First-principles data

formula, space group, functional, incompressibility [GPa]
Sr3Ta2ZrO9, P-3m1, MACE-MPA-0 (machine-learned potential), 166